First-principles data

r2SCAN+U run on Ni2O8Sn3 (R-3m, no. 166) finished: calculated density = 6.08 g/cc, E_compound − E_competing phases = 201 meV per atom
r²SCAN run on Sc3GaN4 (R3m) finished: calculated density = 4.66 g/cc, E_compound − E_competing phases = 134 meV per atom, cohesion energy = 5.92 eV/atom
r²SCAN run on Al12Na10Ni7O36 (C2/m, no. 12) finished: calculated density = 3.92 g/cc, E_compound − E_competing phases = 13 meV per atom, cohesion energy = 5.20 eV/atom
r2SCAN+U run on FeLi2O4V (I-4m2, no. 119) finished: calculated density = 4.34 g/cc, E_compound − E_competing phases = 33 meV per atom
r2SCAN+U run on MgO2V (Fd-3m, no. 227) finished: calculated density = 4.60 g/cc, E_compound − E_competing phases = 3 meV per atom
r²SCAN run on Ga2N (P21212, no. 18) finished: calculated density = 6.05 g/cc, E_compound − E_competing phases = 49 meV per atom, cohesion energy = 3.88 eV/atom, total density of states (TDOS) at EF = 0.08 per eV per atom
r²SCAN run on MnZn2As2 (Ima2) finished: calculated density = 5.58 g/cc, E_compound − E_competing phases = 0 meV per atom, cohesion energy = 2.67 eV/atom
r²SCAN run on MgN4Ta2 (P4122, no. 91) finished: calculated density = 8.83 g/cc, E_compound − E_competing phases = 77 meV per atom, cohesion energy = 6.47 eV/atom
r2SCAN+U run on FeO5ScZn2 (Pmc21, no. 26) finished: calculated density = 4.96 g/cc, E_compound − E_competing phases = 15 meV per atom
r²SCAN run on SiSrZr (P4/nmm, no. 129) finished: calculated density = 3.82 g/cc, E_compound − E_competing phases = 267 meV per atom, cohesion energy = 4.45 eV/atom, total density of states (TDOS) at EF = 0.27 per eV per atom
r²SCAN run on Y3ScP4 (Pm-3m) finished: calculated density = 4.11 g/cc, E_compound − E_competing phases = 38 meV per atom, cohesion energy = 5.53 eV/atom, total density of states (TDOS) at EF = 0.08 per eV per atom
r2SCAN+rVV10 run on Rh5As2 (Cmcm) finished: calculated density = 10.48 g/cc, E_compound − E_competing phases = 78 meV per atom, cohesion energy = 5.40 eV/atom, total density of states (TDOS) at EF = 0.61 per eV per atom
HSE run on Tc2As3 (P-1) finished: calculated density = 8.71 g/cc, E_compound − E_competing phases = -7 meV per atom
r²SCAN run on Ag2Pd (P-3m1, no. 164) finished: calculated density = 10.91 g/cc, cohesion energy = 3.34 eV/atom, total density of states (TDOS) at EF = 0.354 per eV per atom
r2SCAN+U run on Fe7IrO12 (R3, no. 146) finished: calculated density = 6.27 g/cc, E_compound − E_competing phases = 43 meV per atom
r²SCAN run on Ag3O2Zn (P31m, no. 157) finished: calculated density = 8.22 g/cc, cohesion energy = 3.20 eV/atom, total density of states (TDOS) at EF = 0.191 per eV per atom
r²SCAN run on Ba2SmMgN3 (Cm) finished: calculated density = 5.49 g/cc
r²SCAN run on O6PtV2 (P42/mnm, no. 136) finished: calculated density = 7.14 g/cc, cohesion energy = 5.54 eV/atom
r²SCAN run on MgCdZnO3 (Cmc21) finished: calculated density = 5.59 g/cc, E_compound − E_competing phases = 56 meV per atom, cohesion energy = 4.03 eV/atom
r2SCAN+rVV10 run on Sr12Pb4Po3Te13 (R-3m) finished: calculated density = 5.88 g/cc, E_compound − E_competing phases = 5 meV per atom, cohesion energy = 3.96 eV/atom
r2SCAN+rVV10 run on SSnZn (P21, no. 4) finished: calculated density = 4.95 g/cc, E_compound − E_competing phases = 64 meV per atom, cohesion energy = 3.33 eV/atom, total density of states (TDOS) at EF = 0.06 per eV per atom
r²SCAN run on GeO2Si2 (P21, no. 4) finished: calculated density = 3.22 g/cc, E_compound − E_competing phases = 78 meV per atom, cohesion energy = 5.51 eV/atom
r2SCAN+rVV10 run on AlCrFeScTe6 (P21/m, no. 11) finished: calculated density = 5.77 g/cc, E_compound − E_competing phases = 43 meV per atom, cohesion energy = 3.76 eV/atom, total density of states (TDOS) at EF = 0.22 per eV per atom
r2SCAN+rVV10 run on Ni2S2Te (P-6m2, no. 187) finished: calculated density = 6.03 g/cc, E_compound − E_competing phases = 129 meV per atom, cohesion energy = 3.99 eV/atom, total density of states (TDOS) at EF = 0.49 per eV per atom
r²SCAN run on KLi3Ti2F12 (R-3c) finished: calculated density = 2.28 g/cc, E_compound − E_competing phases = 28 meV per atom, cohesion energy = 4.90 eV/atom
r²SCAN run on CaGa5Si3 (Cmcm, no. 63) finished: calculated density = 4.48 g/cc, E_compound − E_competing phases = 139 meV per atom, cohesion energy = 3.46 eV/atom, total density of states (TDOS) at EF = 0.20 per eV per atom
r²SCAN run on CaO5Ti2 (Pnma, no. 62), no spin finished: calculated density = 4.16 g/cc, cohesion energy = 6.56 eV/atom
r2SCAN+rVV10 run on BeHg7Se8 (F-43m, no. 216) finished: calculated density = 7.79 g/cc, E_compound − E_competing phases = 61 meV per atom, cohesion energy = 2.20 eV/atom, total density of states (TDOS) at EF = 0.00 per eV per atom
r²SCAN run on Co4GeNb5 (C2/m, no. 12) finished: calculated density = 8.81 g/cc, E_compound − E_competing phases = 61 meV per atom, cohesion energy = 5.68 eV/atom, total density of states (TDOS) at EF = 0.80 per eV per atom
r²SCAN run on Hf2N4Si (P21/c, no. 14) finished: calculated density = 9.64 g/cc, E_compound − E_competing phases = 138 meV per atom, cohesion energy = 6.76 eV/atom
r2SCAN+rVV10 run on B3S6Sc (P21/c, no. 14) finished: calculated density = 2.60 g/cc, E_compound − E_competing phases = 15 meV per atom, cohesion energy = 5.06 eV/atom
r²SCAN run on Ge3Nb10V7 (C2/m, no. 12) finished: calculated density = 7.86 g/cc, cohesion energy = 5.65 eV/atom, total density of states (TDOS) at EF = 1.033 per eV per atom